Simulation summary

| crystal | case | theory | displacement of Zn from the lattice site [Å] |
|---|---|---|---|
| cubic In2O3 | Zn-for-In substitution (ZnIn), C2 In site, charge state +3, 2 unpaired e⁻ | r²SCAN | 0.48 |